First-principles data

According to PBEsol + Landauer transport, Co impurity at the hcp Ru (101̄1)[12̄10] symmetric tilt GB (taking the place of ruthenium atoms, 2.53 solute atoms per square nanometre) (remark: the same calculation in r2SCAN missed its lab check on pure metals' clean boundaries; what a magnetic solute adds depends strongly on the functional; the functionals differ on the solute's moment; may not be converged; its magnetic state is unsure) has a specific resistance of the spin-up channel of 0.636 fΩ m² and a spin-down areal resistance of 0.636 fΩ m². At the LDA + Landauer transport level, Co occupying Si sites at the (011) twin plane in C54 TiSi₂ (coverage of 3.53 solute atoms per nm², with c the longest axis and a the shortest) (remark: the same calculation in r2SCAN missed its lab check on pure metals' clean boundaries; what a magnetic solute adds depends strongly on the functional; the functionals differ on the solute's moment; may not be converged; its magnetic state is unsure) shows a specific resistance of the spin-up channel of 3.88 fΩ m² and a spin-down areal resistance of 3.88 fΩ m². According to PBEsol + Landauer transport, Co at the Σ3 (111)[1-10] symmetric tilt grain boundary (coherent twin) in fcc Cu (substituting for Cu, 1.51 solute atoms per nm²) (remark: the same calculation in r2SCAN missed its lab check on pure metals' clean boundaries; the solute hardly binds there; the solute's site lies off the boundary plane; the functionals differ widely on the added resistance; what a magnetic solute adds depends strongly on the functional; may not be converged) has a specific resistance of the spin-up channel of 0.115 fΩ m² and a spin-down areal resistance of 0.563 fΩ m². According to PBEsol + Landauer transport, Mn at the Σ11 (113)[11̄0] STGB in fcc Ir (taking the place of iridium atoms, 1.17 solute atoms per square nanometre) (remark: the same calculation in r2SCAN missed its lab check on pure metals' clean boundaries; what a magnetic solute adds depends strongly on the functional; may not be converged) has a specific resistance of the spin-up channel of 0.603 fΩ m² and a spin-down areal resistance of 0.664 fΩ m². According to PBEsol + Landauer transport, the bcc Mo(110) / about 10 Å of melt-quenched Ti2ON / bcc Mo(110) junction (the lowest in energy of 3 small samples, listed from the bottom up, close-packed rows parallel) (remark: the same calculation in r2SCAN missed its lab check on sharp joins of pure metals; a learned potential made the glass; its magnetic state is unsure) has a specific resistance of the spin-up channel of 7.54 fΩ m² and a spin-down areal resistance of 7.54 fΩ m². According to LDA + Landauer transport, the Al-terminated θ-CuAl2(110) / 4 atomic planes of hcp Ti(0001) / Al-terminated θ-CuAl2(110) junction (stacking listed from the bottom, 1:3:1 coincidence supercell, up to 3.7% strain, close-packed rows aligned) (remark: the same calculation in r2SCAN missed its lab check on sharp joins of pure metals; an idealized interface; its magnetic state is unsure) has a specific resistance of the spin-up channel of 6.90 fΩ m² and a spin-down areal resistance of 6.90 fΩ m². At the PBEsol + Landauer transport level, the Rh-Rh contact between fcc (111) faces with interfacial O at 3.6 at/nm² (stack order bottom → top, close-packed atomic rows parallel, both electrodes aligned) (remark: the same calculation in r2SCAN missed its lab check on sharp joins of pure metals; an idealized interface; its magnetic state is unsure) shows a specific resistance of the spin-up channel of 0.364 fΩ m² and a spin-down areal resistance of 0.364 fΩ m². According to PBEsol + Landauer transport, the Σ5 (430)/(100)[001] asymmetric tilt grain boundary in fluorite CoSi2 (remark: the same calculation in r2SCAN missed its lab check on pure metals' clean boundaries; its magnetic state is unsure) has a specific resistance of the spin-up channel of 4.99 fΩ m² and a spin-down areal resistance of 5.04 fΩ m².